Simulation summary

crystal	case	functional	remark	O 1s XPS binding energy shift (initial-state approximation) referenced to the mean of all O sites in the defect-free film [eV]	O 1s BE shift (initial state only, same atom, defective minus pristine) [eV]
amorphous InGaZnO4 of low density (5.53 g/cm³)	O atom (bonded to 1 In, 1 Ga and 1 Zn; 2.38 Å from the defect) at an O vacancy (charge 0; the missing O was bonded to 2 In and 2 Ga; nearest metals Ga at 1.7 Å, In at 1.8 Å, In at 2.4 Å, Ga at 2.5 Å and In at 3.3 Å)	r2SCAN meta-GGA	not checked against measurements; a learned potential made the glass; with the core hole its sign may differ	0.23	0.25
amorphous indium gallium zinc oxide with an atomic ratio of In:Ga:Zn = 1:3:2	O atom (bonded to 1 In, 2 Ga and 1 Zn; 2.93 Å from the defect) at an O vacancy (charge 0; the missing O was bonded to 1 In, 1 Ga and 1 Zn; nearest metals Ga at 1.4 Å, Zn at 1.6 Å, In at 2.4 Å, Ga at 3.1 Å and In at 3.4 Å)	r2SCAN meta-GGA	not checked against measurements; a learned potential made the glass; with the core hole its sign may differ	0.06	0.10